Calculated properties

Ba₂LaNbO₆ (C2/m), Ir_Nb defect, 1 in 4 by hybrid DFT (HSE06) (remark: doubtful: two programs disagree under PBEsol) -> ΔE_sub 7.72 eV
SrNi₂ZnF₈ (Cmmm), S_F defect (next to 2 Ni and 1 Zn), 1 in 32 by DFT (r2SCAN) -> ΔE_sub 4.00 eV